Calculated properties

| Compound | Symmetry | System | Functional | Theoretical minimum direct band gap [eV] | lab value |
|---|---|---|---|---|---|
| Mo2W2Se7Te | No. 156 | biaxially strained by +1% in the (0001) plane | HSE06@PBE | 1.765 | - |
| zinc-blende CuCl | No. 216 | sphalerite-type input structure | PBE+D3(BJ)+U | 2.131 | band gap 3.5 eV (direct) |
| CaPbZr2O6 | Amm2 | at 8 GPa | HSE06@PBE | 4.182 | - |
| AlInPAs | No. 160 | - | GW (G0W0@PBE) | 1.300 | - |
| HfZrSrBaO6 | No. 216 | - | LAK | 4.113 | - |
| Al2YLaO6 | No. 155 | uniaxial [0001] strain of -3%, laterally clamped | HSE06@PBE | 6.685 | - |
| Ga3InSe2S2 | No. 156 | pressure: 3 GPa | HSE06@PBE | 1.825 | - |
| HgK2O2 | No. 139 | biaxially strained by -2% in the (110) plane | HSE06@PBE | 3.858 | - |